## Hf2ZrNiPd3As4 (Pm, #6)
r2SCAN results
electric field gradient Vzz at Zr: -4.98 ×10²¹ V/m²
asymmetry parameter of the electric field gradient at Zr: 0.99
Zr quadrupolar coupling magnitude: 21.2 MHz
highest nuclear quadrupole resonance frequency of zirconium: 5.62 MHz
electric field gradient Vzz at Ni: 1.04 ×10²¹ V/m²
asymmetry parameter of the electric field gradient at Ni: 0.38

## Ba3Mg20In14 (Pm-3m, #221)
r2SCAN results
electric field gradient Vzz at Ba: 3.01 ×10²¹ V/m²
asymmetry parameter of the electric field gradient at Ba: 0.00
Ba quadrupolar coupling magnitude: 17.2 MHz
highest nuclear quadrupole resonance frequency of barium: 8.60 MHz

## SrRuGe3 (I4mm, #107)
r2SCAN results
electric field gradient Vzz at Sr: 1.37 ×10²¹ V/m²
asymmetry parameter of the electric field gradient at Sr: 0.00
Sr quadrupolar coupling magnitude: 10.1 MHz
highest nuclear quadrupole resonance frequency of strontium: 1.69 MHz
electric field gradient Vzz at Ru: 3.31 ×10²¹ V/m²
asymmetry parameter of the electric field gradient at Ru: 0.00

## Sr(ClO3)2 (Fdd2)
r2SCAN results
electric field gradient Vzz at Sr: 3.10 ×10²¹ V/m²
asymmetry parameter of the electric field gradient at Sr: 0.27
Sr quadrupolar coupling magnitude: 22.8 MHz
highest nuclear quadrupole resonance frequency of strontium: 3.78 MHz
electric field gradient Vzz at Cl: -29.0 ×10²¹ V/m²
asymmetry parameter of the electric field gradient at Cl: 0.03

## Gd2MgGe2 (P4/mbm, #127)
r2SCAN results
electric field gradient Vzz at Gd: -6.18 ×10²¹ V/m²
asymmetry parameter of the electric field gradient at Gd: 0.95
Gd quadrupolar coupling magnitude: 190 MHz
highest nuclear quadrupole resonance frequency of gadolinium: 108 MHz
electric field gradient Vzz at Mg: -0.26 ×10²¹ V/m²
asymmetry parameter of the electric field gradient at Mg: 0.12

## La2Sc2Ge2H (I4/mmm)
r2SCAN results
electric field gradient Vzz at La: 3.56 ×10²¹ V/m²
asymmetry parameter of the electric field gradient at La: 0.00
La quadrupolar coupling magnitude: 17.7 MHz
highest nuclear quadrupole resonance frequency of lanthanum: 3.80 MHz
electric field gradient Vzz at Sc: 1.40 ×10²¹ V/m²
asymmetry parameter of the electric field gradient at Sc: 0.05

## Nb2CSe (P63/mmc, #194)
r2SCAN results
electric field gradient Vzz at Se: 8.60 ×10²¹ V/m²
asymmetry parameter of the electric field gradient at Se: 0.00

## CaPdF6 (R-3, #148)
r2SCAN results
electric field gradient Vzz at Ca: -0.58 ×10²¹ V/m²
asymmetry parameter of the electric field gradient at Ca: 0.00
Ca quadrupolar coupling magnitude: 0.576 MHz
highest nuclear quadrupole resonance frequency of calcium: 0.124 MHz
electric field gradient Vzz at F: 21.7 ×10²¹ V/m²
asymmetry parameter of the electric field gradient at F: 0.07

## C11H10N4O (Aea2, #41)
r2SCAN+rVV10 results
electric field gradient Vzz at O: -14.8 ×10²¹ V/m²
asymmetry parameter of the electric field gradient at O: 0.36
O quadrupolar coupling magnitude: 9.14 MHz
highest nuclear quadrupole resonance frequency of oxygen: 2.68 MHz

## KSi2O3N (P6322, #182)
r2SCAN results
electric field gradient Vzz at K: 1.61 ×10²¹ V/m²
asymmetry parameter of the electric field gradient at K: 0.00
K quadrupolar coupling magnitude: 2.35 MHz
highest nuclear quadrupole resonance frequency of potassium: 1.18 MHz
electric field gradient Vzz at Si: -4.21 ×10²¹ V/m²
asymmetry parameter of the electric field gradient at Si: 0.00

## ScCu5Zn2 (P4/mmm, #123)
r2SCAN results
electric field gradient Vzz at Sc: -0.53 ×10²¹ V/m²
asymmetry parameter of the electric field gradient at Sc: 0.00
Sc quadrupolar coupling magnitude: 2.82 MHz
highest nuclear quadrupole resonance frequency of scandium: 0.603 MHz

## Ba2Pd6GeSb (C2/m)
r2SCAN results
electric field gradient Vzz at Ba: 4.66 ×10²¹ V/m²
asymmetry parameter of the electric field gradient at Ba: 0.59
Ba quadrupolar coupling magnitude: 26.6 MHz
highest nuclear quadrupole resonance frequency of barium: 14.0 MHz
electric field gradient Vzz at Ge: -11.8 ×10²¹ V/m²
asymmetry parameter of the electric field gradient at Ge: 0.38

## Bi2InO4Br (P4/mmm)
r2SCAN results
electric field gradient Vzz at Br: 6.28 ×10²¹ V/m²
asymmetry parameter of the electric field gradient at Br: 0.00
Br quadrupolar coupling magnitude: 46.9 MHz
highest nuclear quadrupole resonance frequency of bromine: 23.4 MHz

## LaPd2Al (P63/mmc, #194)
r2SCAN results
electric field gradient Vzz at La: -10.5 ×10²¹ V/m²
asymmetry parameter of the electric field gradient at La: 0.00
La quadrupolar coupling magnitude: 52.3 MHz
highest nuclear quadrupole resonance frequency of lanthanum: 11.2 MHz
electric field gradient Vzz at Pd: 8.56 ×10²¹ V/m²
asymmetry parameter of the electric field gradient at Pd: 0.00

## La4PtIn12 (Im-3m, #229)
r2SCAN results
electric field gradient Vzz at La: 6.56 ×10²¹ V/m²
asymmetry parameter of the electric field gradient at La: 0.00
La quadrupolar coupling magnitude: 32.7 MHz
highest nuclear quadrupole resonance frequency of lanthanum: 7.00 MHz
electric field gradient Vzz at Pt: 0.00 ×10²¹ V/m²

## C8H20N6NiS2 (P-1, #2)
r2SCAN+rVV10 results
electric field gradient Vzz at Ni: -16.8 ×10²¹ V/m²
asymmetry parameter of the electric field gradient at Ni: 0.83
Ni quadrupolar coupling magnitude: 66.0 MHz
highest nuclear quadrupole resonance frequency of nickel: 36.6 MHz
electric field gradient Vzz at S: 18.6 ×10²¹ V/m²
asymmetry parameter of the electric field gradient at S: 0.35